{"compound": "Si2CN4", "space_group": "Aea2", "system": "Er on C's site", "method": "r2SCAN", "number of unpaired electrons outside 4f shells in charge state +3": 0.0, "number of unpaired electrons outside 4f shells in charge state +2": 1, "number of unpaired electrons outside 4f shells in charge state +1": 0.0, "number of unpaired electrons outside 4f shells in charge state 0": 1, "number of unpaired electrons outside 4f shells in charge state -1": 0.0, "number of unpaired electrons outside 4f shells in charge state -2": 1}
{"compound": "ordered Sc₀.₁₂₅Al₀.₈₇₅N", "space_group": "Cm", "system": "substitutional Gd on the Sc site (GdSc), atomically ordered alloy", "method": "r2SCAN", "number of unpaired electrons outside 4f shells in charge state +1": 1, "number of unpaired electrons outside 4f shells in charge state 0": 0.0}